r2SCAN+rVV10 gives the reaction NH2* → NH2(g) (desorption of a radical) at a surface C atom at a step's edge on otherwise H-covered 4H-SiC(0001) with bilayer steps (a neighbouring C bears H, 2.62 nm² cell) a length of the C-N bond before it breaks of 1.49 Å.